First-principles data

Q: What does HSE06 on r2SCAN geometries give for an O atom (bonded to 2 Ga and 1 Zn; 2.82 Å from the defect) at an O vacancy holding one H (charge +1; as H on metal; the missing O was bonded to 2 Ga and 1 Zn; nearest metals Zn at 1.9 Å, Ga at 2.0 Å, Ga at 2.5 Å, Ga at 3.1 Å and Ga at 3.2 Å) in a-GaZnO (Ga:Zn = 2:1) (remark: such values missed their lab check; a learned potential made the glass)?
A: The ¹⁷O quadrupolar coupling constant C_Q is 5.80 MHz.

Task: estimate the LAK on r2SCAN geometries result for an O atom (bonded to 3 Ga and 1 Zn at 1.89 to 2.15 Å) in amorphous Ga-Zn oxide (Ga:Zn = 1:1) (defect-free, quenched sample 8) (remark: such values missed their lab check; a learned potential made the glass).
Answer: ¹⁷O quadrupolar coupling constant C_Q -2.90 MHz

Task: estimate the r2SCAN with semicore states result for an O atom (bonded to 3 Ga at 1.85 to 1.91 Å) (the higher in coupling of 2 such) in amorphous-phase Ga₂O₃ (quenched structure 6, no defects) (remark: such values missed their lab check; a learned potential made the glass).
Answer: ¹⁷O quadrupolar coupling constant C_Q 6.63 MHz

Q: What does r2SCAN with semicore states give for an O atom (bonded to 1 Ga and 3 Zn at 1.89 to 2.08 Å) in a-GaZnO (Ga:Zn = 1:5) (quenched structure 5, no defects) (remark: such values missed their lab check; a learned potential made the glass)?
A: The ¹⁷O quadrupolar coupling constant C_Q is -3.05 MHz.

Q: What does r²SCAN give for an O atom (bonded to 3 In; 3.12 Å from the defect) at an O vacancy with one H 3.7 Å away (charge -1; as H on metal; the missing O was bonded to 1 In and 2 Ga; the metals nearest to the vacant site are In at 1.5 Å, In at 2.0 Å, In at 2.4 Å, In at 3.3 Å and Ga at 3.3 Å) in a-InGaO (In:Ga = 1:1) (remark: such values missed their lab check; a learned potential made the glass; it may ionize in a larger cell; metals trap two of the electrons, and in HSE06 such forms are almost never as stable as charge +1)?
A: The ¹⁷O quadrupolar coupling constant C_Q is 5.90 MHz and the EFG tensor asymmetry is 0.57.

Q: What does r²SCAN give for an O atom (bonded to 2 In and 2 Ga; 2.76 Å from the defect) at an O vacancy holding one H (charge +1; as H on metal; the missing O was bonded to 2 In and 2 Ga; nearest metals In at 2.1 Å, Ga at 2.2 Å, Ga at 2.4 Å, In at 2.5 Å and Zn at 2.9 Å) in In-Ga-Zn oxide (amorphous, 2:3:1 metal atomic ratio) (remark: such values missed their lab check; a learned potential made the glass)?
A: The ¹⁷O quadrupolar coupling constant C_Q is 2.66 MHz and the EFG tensor asymmetry is 0.83.

Task: estimate the LAK on r2SCAN geometries result for an O atom (bonded to 2 In and 1 Zn; 3.09 Å from the defect) at an O vacancy holding one H (charge -1; as H on metal; the missing O was bonded to 1 In, 1 Ga and 1 Zn; nearest metals Zn at 1.5 Å, In at 2.1 Å, Ga at 2.5 Å, Zn at 3.3 Å and Zn at 3.4 Å) in In-Ga-Zn oxide (amorphous, 5:1:3 metal atomic ratio) (remark: such values missed their lab check; a learned potential made the glass; it may ionize in a larger cell; metals trap two of the electrons, and in HSE06 such forms are almost never as stable as charge +1).
Answer: ¹⁷O quadrupolar coupling constant C_Q 3.85 MHz

Task: estimate the r²SCAN result for an O atom (bonded to 2 In and 1 Ga; 3.99 Å from the defect) at interstitial H (charge -1; as H on metal; nearest metals Ga at 1.5 Å, In at 2.3 Å, Ga at 2.3 Å, Ga at 3.5 Å and Ga at 3.5 Å) in a-InGaO (In:Ga = 1:5) (remark: such values missed their lab check; a learned potential made the glass; usually not the lowest form at this charge; includes a lasting rearrangement of the glass).
Answer: ¹⁷O quadrupolar coupling constant C_Q 3.95 MHz and EFG tensor asymmetry 0.56

Task: estimate the HSE06 on r2SCAN geometries result for an O atom (bonded to 1 Ga and 2 Zn; 2.57 Å from the defect) at an O vacancy (charge +2; the missing O was bonded to 2 Ga and 2 Zn; nearest metals Zn at 2.1 Å, Ga at 2.5 Å, Ga at 2.6 Å, Ga at 2.6 Å and Zn at 2.7 Å) in a-GaZnO (Ga:Zn = 1:2) (remark: such values missed their lab check; a learned potential made the glass).
Answer: ¹⁷O quadrupolar coupling constant C_Q 5.32 MHz

Q: What does LAK on r2SCAN geometries give for an O atom (bonded to 1 Ga and 3 Zn; 2.66 Å from the defect) at interstitial H (charge +1; as a hydroxyl; nearest metals Ga at 2.3 Å, Zn at 2.4 Å, Zn at 2.5 Å, Zn at 2.5 Å and Ga at 2.9 Å) in low-density non-crystalline InGaZnO₄ (mass density 5.53 g/cm³) (remark: such values missed their lab check; a learned potential made the glass)?
A: The ¹⁷O quadrupolar coupling constant C_Q is 3.17 MHz.

Task: estimate the LAK on r2SCAN geometries result for an O atom (bonded to 1 In and 3 Zn at 1.91 to 2.22 Å) in a-InZnO (In:Zn = 1:2) (quenched structure 5, no defects) (remark: such values missed their lab check; a learned potential made the glass).
Answer: ¹⁷O quadrupolar coupling constant C_Q 2.04 MHz

Q: What does r²SCAN give for an O atom (bonded to 2 In and 1 Ga; to 1 In and 2 Ga without the defect; 1.61 Å from the defect) at an O vacancy with one H 6.8 Å away (charge +1; as H on metal; the missing O was bonded to 2 In, 1 Ga and 1 Zn; the metals nearest to the vacant site are Zn at 1.9 Å, In at 1.9 Å, Ga at 2.3 Å, In at 2.5 Å and In at 3.4 Å) in In-Ga-Zn oxide (amorphous, 3:2:1 metal atomic ratio) (remark: such values missed their lab check; a learned potential made the glass; includes a lasting rearrangement of the glass)?
A: The ¹⁷O quadrupolar coupling constant C_Q is 3.82 MHz and the EFG tensor asymmetry is 0.11.

Q: What does r2SCAN with semicore states give for an O atom (bonded to 1 In, 2 Ga and 1 Zn at 1.88 to 2.27 Å) in In-Ga-Zn oxide (amorphous, 1:4:1 metal atomic ratio) (quenched structure 8, no defects) (remark: such values missed their lab check; a learned potential made the glass)?
A: The ¹⁷O quadrupolar coupling constant C_Q is 1.75 MHz.

Q: What does LAK on r2SCAN geometries give for an O atom (bonded to 2 In and 1 Ga at 1.89 to 2.21 Å) in a-InGaO (In:Ga = 3:1) (quenched structure 6, no defects) (remark: such values missed their lab check; a learned potential made the glass)?
A: The ¹⁷O quadrupolar coupling constant C_Q is 3.73 MHz.

Task: estimate the r²SCAN result for an O atom (neighbours In at 2.14 Å (which has 5 O), In at 2.17 Å (6 O), Zn at 2.18 Å (5 O), In at 2.19 Å (6 O); 2.9 Å from the defect) at an O vacancy holding one H (charge +1; as H on metal; the missing O was bonded to 1 In and 2 Ga; nearest metals Ga at 1.7 Å, In at 2.7 Å, Ga at 2.9 Å, Ga at 3.0 Å and Zn at 3.1 Å) in amorphous In-Ga-Zn oxide (In:Ga:Zn = 1:2:1) (remark: such values missed their lab check; a learned potential made the glass).
Answer: ¹⁷O quadrupolar coupling constant C_Q -3.34 MHz and EFG tensor asymmetry 0.86

Q: What does r²SCAN give for an O atom (bonded to 1 In, 1 Ga and 2 Zn; 2.86 Å from the defect) at an O vacancy holding one H (charge -1; as H on metal; the missing O was bonded to 2 In, 1 Ga and 1 Zn; nearest metals In at 2.0 Å, In at 2.2 Å, Zn at 2.5 Å, Ga at 3.0 Å and Zn at 3.1 Å) in In-Ga-Zn oxide (amorphous, 2:1:3 metal atomic ratio) (remark: such values missed their lab check; a learned potential made the glass; metals trap two of the electrons, and in HSE06 such forms are almost never as stable as charge +1)?
A: The ¹⁷O quadrupolar coupling constant C_Q is 3.41 MHz and the EFG tensor asymmetry is 0.69.